Simulation summary

compound  symmetry  system  method  remark  maximum zone-center phonon frequency (no LO-TO splitting) [cm^-1]
TaCo5  Cmmm  -  r2SCAN meta-GGA  without LO-TO splitting  281
H4NI  P4/nmm  -  DFT-LDA  without LO-TO splitting  3009
D019 MoCo3  P6_3/mmc  -  r2SCAN meta-GGA  without LO-TO splitting  294
Sn5Si2C  P3m1  pressure: 8 GPa  DFT (PBEsol)  without LO-TO splitting  726